Computed values

| compound | space group | theory | remark | result |
|---|---|---|---|---|
| interface of Ge with Al$_{0.0625}$Ga$_{0.9375}$As$_{0.5}$P$_{0.5}$ (substrate: GaAs(110)) | - | HSE06 + spin-orbit coupling | this method failed a lab check: barrier for electrons | conduction band offset (Al$_{0.0625}$Ga$_{0.9375}$As$_{0.5}$P$_{0.5}$ relative to Ge) 0.200 eV |
| I41/amd Zr9S2(001) on I4/mcm RbN3(001) | - | r2SCAN+rVV10 with HSE06 band edges | this method failed a lab check: a barrier's change between two metals on one substrate | n-type Schottky barrier 2.08 eV; p-type Schottky barrier 3.48 eV |
| tetragonal GaCu2BSe4 | I-4 | DD-r2SCANH with spin-orbit coupling | - | theoretical E$_g$ 2.00 eV |
| P-3m1 PtSe2(0001) on Cmcm CaSO4(001) | - | r2SCAN+rVV10 | this method failed a lab check: work of separation | work of separation 0.253 J m⁻² |
| trigonal SiO$_2$(10-10) covered by Mg$_2$Sn(111), fit 2 | - | r2SCAN+rVV10 with HSE06 band edges | - | valence band offset (Mg$_2$Sn relative to SiO$_2$) 5.39 eV |
| Ba0.5Pb0.5SnO3/SrZr0.75Ti0.25O3 on BaTiO3(001) | - | a dielectric-dependent hybrid + spin-orbit coupling | - | valence band offset (Ba$_{0.5}$Pb$_{0.5}$SnO$_3$ relative to SrZr$_{0.75}$Ti$_{0.25}$O$_3$) 0.548 eV; theoretical energy gap of Ba$_{0.5}$Pb$_{0.5}$SnO$_3$ 3.15 eV; theoretical energy gap of SrZr$_{0.75}$Ti$_{0.25}$O$_3$ 4.86 eV |
| film of cubic ZnS(110) on SrGeO$_3$(100) | - | r2SCAN+rVV10 | - | work of separation 0.859 J m⁻²; shortest interfacial contact distance 1.92 Å; interfacial dipole 1.39 eV |
| Sb$_2$TeSe$_2$(0001) covered by Ba$_2$ZnBi$_2$(011), fit 2 | - | r2SCAN+rVV10 with HSE06 band edges | - | valence band offset (Ba$_2$ZnBi$_2$ relative to Sb$_2$TeSe$_2$) 1.37 eV; conduction band offset (Ba$_2$ZnBi$_2$ relative to Sb$_2$TeSe$_2$) 0.896 eV |